Computed values

Within a constant relaxation time in r2SCAN with spin-orbit coupling, SrCuN in P42/mmc (temperature: 300, doping: 20) is found to have a thermopower at room temperature for electron doping of 10²⁰ cm⁻³ within the constant scattering time approximation of -35 μV/K and a constant-relaxation-time thermoelectric power for 10²⁰ holes/cm³ at room temperature of 96 μV/K.

Within a constant relaxation time in PBEsol with spin-orbit coupling, La₄AsP₃ in No. 221 (temperature: 300, doping: 20) is found to have a thermopower at room temperature for electron doping of 10²⁰ cm⁻³ within the constant scattering time approximation of -65 μV/K and a constant-relaxation-time thermoelectric power for 10²⁰ holes/cm³ at room temperature of 28 μV/K.